Computed values

[r²SCAN] Al2GeO5 (Cmcm, #63): Al 3p PDOS per atom integrated over occupied states = 0.7, band center ε_3p − E_VBM of occupied Al states = -3.54 eV, Ge 4s PDOS per atom integrated over occupied states = 0.6, band center ε_4s − E_VBM of occupied Ge states = -7.54 eV, Ge 4p PDOS per atom integrated over occupied states = 1.0, band center ε_4p − E_VBM of occupied Ge states = -4.41 eV
[r²SCAN] lithium iridium fluoride (Li3IrF7) (Cm, #8): Ir 5d PDOS per atom integrated over occupied states = 6.4, band center ε_5d − E_VBM of occupied Ir states = -3.29 eV, F 2p PDOS per atom integrated over occupied states = 5.6, band center ε_2p − E_VBM of occupied F states = -4.33 eV
[r²SCAN] strontium copper arsenide (SrCuAs) (P6_3/mmc, #194): Cu 3d PDOS per atom integrated over occupied states = 9.8, band center ε_3d − E_VBM of occupied Cu states = -3.41 eV, As 4s PDOS per atom integrated over occupied states = 1.7, band center ε_4s − E_VBM of occupied As states = -11.42 eV, As 4p PDOS per atom integrated over occupied states = 4.7, band center ε_4p − E_VBM of occupied As states = -3.25 eV
[r²SCAN] titanium vanadium phosphide (TiV2P) (Cmcm, #63): Ti 3d PDOS per atom integrated over occupied states = 3.0, occupied Ti 3d band centre relative to E_F = -1.60 eV, V 3d PDOS per atom integrated over occupied states = 4.0, occupied V 3d band centre relative to E_F = -1.66 eV, P 3p PDOS per atom integrated over occupied states = 3.8, occupied P 3p band centre relative to E_F = -4.83 eV
[r²SCAN+rVV10] Rb4OTe (Cmcm, #63): Te 5p PDOS per atom integrated over occupied states = 5.3, band center ε_5p − E_VBM of occupied Te states = -1.29 eV
[r²SCAN] Na2Cd3Si3O10 (C2/c, #15): Cd 4d PDOS per atom integrated over occupied states = 9.9, band center ε_4d − E_VBM of occupied Cd states = -6.11 eV, Si 3p PDOS per atom integrated over occupied states = 0.9, band center ε_3p − E_VBM of occupied Si states = -4.14 eV, O 2p PDOS per atom integrated over occupied states = 5.2, band center ε_2p − E_VBM of occupied O states = -2.51 eV
[r²SCAN] CsOsC3O3Cl3 (P21/c): Cs 5p PDOS per atom integrated over occupied states = 6.0, band center ε_5p − E_VBM of occupied Cs states = -6.09 eV, Os 5d PDOS per atom integrated over occupied states = 6.5, band center ε_5d − E_VBM of occupied Os states = -2.80 eV, C 2p PDOS per atom integrated over occupied states = 2.1, band center ε_2p − E_VBM of occupied C states = -5.83 eV
[r²SCAN+U] thallium iron iridium oxide (TlFeIrO6) (P312, #149): Tl 6s PDOS per atom integrated over occupied states = 0.8, band center ε_6s − E_VBM of occupied Tl states = -5.97 eV, Tl 6p PDOS per atom integrated over occupied states = 0.6, band center ε_6p − E_VBM of occupied Tl states = -4.36 eV, Fe 3d PDOS per atom integrated over occupied states = 5.6, band center ε_3d − E_VBM of occupied Fe states = -6.08 eV
[r²SCAN+rVV10] rubidium cadmium scandium selenide (RbCdScSe3) (P2_1/m, #11): Rb 4p PDOS per atom integrated over occupied states = 6.0, band center ε_4p − E_VBM of occupied Rb states = -10.62 eV, Cd 4d PDOS per atom integrated over occupied states = 10, band center ε_4d − E_VBM of occupied Cd states = -8.33 eV, Sc 3d PDOS per atom integrated over occupied states = 1.6, Se 4p PDOS per atom integrated over occupied states = 5.0
[r²SCAN+rVV10] AsS (C2/m, #12): As 4s PDOS per atom integrated over occupied states = 1.8, band center ε_4s − E_VBM of occupied As states = -11.28 eV, As 4p PDOS per atom integrated over occupied states = 2.9, S 3p PDOS per atom integrated over occupied states = 4.4, band center ε_3p − E_VBM of occupied S states = -4.15 eV
[r²SCAN+rVV10] barium nitride (Ba3N2) (P-3m1, #164): Ba 5p PDOS per atom integrated over occupied states = 5.9, occupied Ba 5p band centre relative to E_F = -12.45 eV, N 2p PDOS per atom integrated over occupied states = 4.6, occupied N 2p band centre relative to E_F = -0.79 eV
[r²SCAN] ZrPd5Al4 (P4/mmm): Zr 4d PDOS per atom integrated over occupied states = 3.0, occupied Zr 4d band centre relative to E_F = -1.96 eV, Pd 4d PDOS per atom integrated over occupied states = 9.3, occupied Pd 4d band centre relative to E_F = -4.05 eV, Al 3p PDOS per atom integrated over occupied states = 2.2, occupied Al 3p band centre relative to E_F = -4.27 eV
[r²SCAN] BaAgIn2Pb (I4mm): In 5p PDOS per atom integrated over occupied states = 2.1, occupied In 5p band centre relative to E_F = -2.81 eV, Pb 6s PDOS per atom integrated over occupied states = 1.6, occupied Pb 6s band centre relative to E_F = -8.71 eV, Pb 6p PDOS per atom integrated over occupied states = 3.1, occupied Pb 6p band centre relative to E_F = -2.32 eV
[r²SCAN] intermetallic CaNi2Sn2 (I4/mmm, #139): Ni 3d PDOS per atom integrated over occupied states = 9.0, occupied Ni 3d band centre relative to E_F = -1.75 eV, Sn 5s PDOS per atom integrated over occupied states = 1.5, occupied Sn 5s band centre relative to E_F = -7.81 eV, Sn 5p PDOS per atom integrated over occupied states = 3.3, occupied Sn 5p band centre relative to E_F = -2.94 eV
[r²SCAN] intermetallic Y2Pt2Ga (C2/c, #15): Ga 4p PDOS per atom integrated over occupied states = 2.5, occupied Ga 4p band centre relative to E_F = -2.93 eV
[r²SCAN+rVV10] KCdICl2 (Cmcm): Cl 3p PDOS per atom integrated over occupied states = 5.7, band center ε_3p − E_VBM of occupied Cl states = -1.57 eV
[r²SCAN] rhodium tin phosphide (Rh2SnP) (Pmmn, #59): P 3p PDOS per atom integrated over occupied states = 3.3, occupied P 3p band centre relative to E_F = -5.63 eV
[r²SCAN+rVV10] C6H5N3O2 (P2_12_12_1, #19): C 2p PDOS per atom integrated over occupied states = 2.7, band center ε_2p − E_VBM of occupied C states = -5.74 eV, H 1s PDOS per atom integrated over occupied states = 0.7, band center ε_1s − E_VBM of occupied H states = -7.36 eV, O 2p PDOS per atom integrated over occupied states = 4.5, band center ε_2p − E_VBM of occupied O states = -3.69 eV
[r²SCAN+rVV10] InAsSe3S (P1): Se 4p PDOS per atom integrated over occupied states = 4.4, band center ε_4p − E_VBM of occupied Se states = -2.11 eV, S 3p PDOS per atom integrated over occupied states = 4.5, band center ε_3p − E_VBM of occupied S states = -2.48 eV
[r²SCAN] intermetallic LaPtAl11 (C2/m, #12): La 5d PDOS per atom integrated over occupied states = 2.4, occupied La 5d band centre relative to E_F = -2.77 eV, La 4f PDOS per atom integrated over occupied states = 0.2, occupied La 4f band centre relative to E_F = -1.17 eV, Pt 5d PDOS per atom integrated over occupied states = 9.0, occupied Pt 5d band centre relative to E_F = -4.88 eV
[r²SCAN] KAg2AsO4 (I-42m): As 4p PDOS per atom integrated over occupied states = 1.2, band center ε_4p − E_VBM of occupied As states = -6.01 eV, O 2p PDOS per atom integrated over occupied states = 5.0, band center ε_2p − E_VBM of occupied O states = -3.88 eV
[r²SCAN] calcium manganese nitride (Ca3MnN3) (Cmcm, #63): Mn 3d PDOS per atom integrated over occupied states = 5.4, band center ε_3d − E_VBM of occupied Mn states = -2.93 eV, N 2p PDOS per atom integrated over occupied states = 4.6, band center ε_2p − E_VBM of occupied N states = -3.28 eV
[r²SCAN] LaAg3Zn (I4mm): La 5d PDOS per atom integrated over occupied states = 2.4, occupied La 5d band centre relative to E_F = -2.08 eV, La 4f PDOS per atom integrated over occupied states = 0.2, occupied La 4f band centre relative to E_F = -1.70 eV, Ag 4d PDOS per atom integrated over occupied states = 9.8, occupied Ag 4d band centre relative to E_F = -5.01 eV
[r²SCAN+rVV10] gallium thorium bromide (Ga2ThBr6) (Pnnm, #58): Ga 4s PDOS per atom integrated over occupied states = 1.9, band center ε_4s − E_VBM of occupied Ga states = -3.18 eV, Ga 4p PDOS per atom integrated over occupied states = 0.9, Th 6d PDOS per atom integrated over occupied states = 2.1, Th 5f PDOS per atom integrated over occupied states = 0.6, band center ε_5f − E_VBM of occupied Th states = -2.16 eV
[r²SCAN] tantalum molybdenum boride (Ta2MoB6) (P6/mmm, #191): Ta 5d PDOS per atom integrated over occupied states = 3.9, occupied Ta 5d band centre relative to E_F = -4.98 eV, Mo 4d PDOS per atom integrated over occupied states = 5.2, occupied Mo 4d band centre relative to E_F = -3.96 eV, B 2p PDOS per atom integrated over occupied states = 2.5, occupied B 2p band centre relative to E_F = -6.67 eV
[r²SCAN+rVV10] C5H4O2N2 (P21/m): C 2p PDOS per atom integrated over occupied states = 2.5, band center ε_2p − E_VBM of occupied C states = -5.14 eV, H 1s PDOS per atom integrated over occupied states = 0.6, band center ε_1s − E_VBM of occupied H states = -6.00 eV, O 2p PDOS per atom integrated over occupied states = 4.7, band center ε_2p − E_VBM of occupied O states = -3.26 eV
[r²SCAN] cubic spinel Zn2GeO4: O 2p PDOS per atom integrated over occupied states = 5.2, band center ε_2p − E_VBM of occupied O states = -2.98 eV
[r²SCAN] intermetallic Sc3Zn2In3 (P-62m, #189): In 5p PDOS per atom integrated over occupied states = 2.6, occupied In 5p band centre relative to E_F = -2.77 eV
[r²SCAN] intermetallic MgHfZnIn (Pmmm, #47): In 5p PDOS per atom integrated over occupied states = 2.9, occupied In 5p band centre relative to E_F = -2.91 eV
[r²SCAN] intermetallic SrAg2InAl (Imm2, #44): Ag 4d PDOS per atom integrated over occupied states = 9.8, occupied Ag 4d band centre relative to E_F = -5.14 eV, In 5s PDOS per atom integrated over occupied states = 1.3, occupied In 5s band centre relative to E_F = -5.75 eV, In 5p PDOS per atom integrated over occupied states = 2.7, occupied In 5p band centre relative to E_F = -2.49 eV
[r²SCAN+rVV10] potassium cerium hafnium selenide (K4Ce3HfSe8) (R-3m, #166): Se 4p PDOS per atom integrated over occupied states = 4.8, occupied Se 4p band centre relative to E_F = -3.80 eV
[r²SCAN+U] Rb3NpGe2O8 (C2/m, #12): Rb 4p PDOS per atom integrated over occupied states = 6.0, band center ε_4p − E_VBM of occupied Rb states = -9.56 eV, Np 6d PDOS per atom integrated over occupied states = 1.6, band center ε_6d − E_VBM of occupied Np states = -3.78 eV, Np 5f PDOS per atom integrated over occupied states = 3.6, band center ε_5f − E_VBM of occupied Np states = -1.49 eV